DFT (r2SCAN) gives the (001) surface of Ca3MgS4 [P4/mmm] a surface formation energy of 0.48 J/m^2.

DFT (r2SCAN) predicts that the Pt2GeP2S (1 0 0) surface [P21] (remark: may be polar) has a surface formation energy of 1.45 J/m^2.

r2SCAN+U gives the GaMn2Na5F12 (1 1 2) surface [P-1] a surface formation energy of 0.50 J/m^2.

DFT (r2SCAN) predicts that the (10-11) surface of MgPtTeO6 [P321] (remark: may be polar) has a surface formation energy of 1.53 J/m^2.

DFT (r2SCAN) predicts that the AlTi2Mg3B12 (0001) surface [P6mm] has a surface formation energy of 1.91 J/m^2.

DFT (r2SCAN) gives the Ga3WTa4C (11-20) surface [P6322] a surface formation energy of 2.38 J/m^2.

DFT (r2SCAN) predicts that the (310) surface of Zn2Sn2AsP3 [C2] (remark: may be polar) has a surface formation energy of 0.88 J/m^2.

DFT (r2SCAN) gives the CuRbS (11-21) surface [P63/mmc] a surface formation energy of 0.28 J/m^2.

r2SCAN+rVV10 gives the (013) surface of Y3C [Immm] a surface formation energy of 1.18 J/m^2.

DFT (r2SCAN) predicts that the PbDy2N (10-10) surface [P63/mmc] has a surface formation energy of 1.04 J/m^2.

r2SCAN+D4 predicts that the Zr2CI2 (0001) surface [P-3m1] has a surface formation energy of 0.12 J/m^2.

DFT (r2SCAN) gives the Rb2AsTe2 (0 1 0) surface [C2/m] a surface formation energy of 0.11 J/m^2.

DFT (r2SCAN) predicts that the Nb12ZrN (0 0 1) surface [I4/mmm] has a surface formation energy of 2.12 J/m^2.

r2SCAN+rVV10 predicts that the GaLiGeSi4As2 (11-20) surface [P3m1] has a surface formation energy of 1.31 J/m^2.

DFT (r2SCAN) gives the (1 1 0) facet of Ca2SnO4 (calcium orthostannate) [Pbca] a surface formation energy of 1.25 J/m^2.

DFT (r2SCAN) gives the WBi4O8Te (5 1 0) surface [Ima2] a surface formation energy of 0.53 J/m^2.

DFT (r2SCAN) gives the In2Hf3P2 (10-14) surface [R-3m] a surface formation energy of 0.70 J/m^2.

DFT (r2SCAN) predicts that the Pd3V (20-21) surface [P63/mmc] has a surface formation energy of 1.79 J/m^2.

DFT (r2SCAN) predicts that the (210) surface of ScHfAu4 [P4/mmm] has a surface formation energy of 1.61 J/m^2.

DFT (r2SCAN) predicts that the Rh2MnO4 (3 1 0) surface [Fd-3m] has a surface formation energy of 1.72 J/m^2.

DFT (r2SCAN) predicts that the Au4ZrHf (2 1 0) surface [P4/mmm] has a surface formation energy of 1.54 J/m^2.

DFT (r2SCAN) gives the Ni2Co2Ca (1 1 0) surface [I4/mmm] a surface formation energy of 1.36 J/m^2.

r2SCAN+rVV10 predicts that the Sn3Rh2S3 (01-12) surface [R-3] (remark: may be polar) has a surface formation energy of 1.27 J/m^2.

DFT (r2SCAN) predicts that the (111) surface of Mg4P6N12Te [I-43m] (remark: may be polar) has a surface formation energy of 2.17 J/m^2.

DFT (r2SCAN) gives the GaInZnGeAs4 (1 0 0) surface [Pc] (remark: may be polar) a surface formation energy of 0.66 J/m^2.

r2SCAN+rVV10 predicts that the Zn4SbAsI2 (1 0 5) surface [I-42m] has a surface formation energy of 0.41 J/m^2.

DFT (r2SCAN) predicts that the ScCaAsF2 (01-11) surface [P3m1] has a surface formation energy of 0.54 J/m^2.

DFT (r2SCAN) gives the WTiB2 (0 1 3) surface [Amm2] a surface formation energy of 3.72 J/m^2.

r2SCAN+rVV10 gives the Sn2InCl5 (3 1 0) surface [I4/mcm] a surface formation energy of 0.26 J/m^2.

DFT (PBEsol) gives the Pt6PbNaO8 (1 0 0) surface [Pm-3] a surface formation energy of 1.08 J/m^2.

DFT (r2SCAN) predicts that the (100) surface of Ti4Ta5O [Immm] has a surface formation energy of 2.20 J/m^2.

r2SCAN+rVV10 gives the Sb2Br5Cl (1 0 -1) surface [P1] a surface formation energy of 0.11 J/m^2.